Computed values

CaMn2Co5 in P-3m1 | r2SCAN (remark: the magnetic order is undecided) | largest atomic moment 3.55 μB | magnetisation 0.00 T | size of the spin polarisation at Fermi level 0.00 % | lead of parallel spins over the best other order -2 meV per magnetic atom
K₂FeTe₂ in Ibam, orthorhombic | r2SCAN | largest atomic moment 3.38 μB | magnetisation 0.00 T | lead of parallel spins over the best other order -3.5 meV per magnetic atom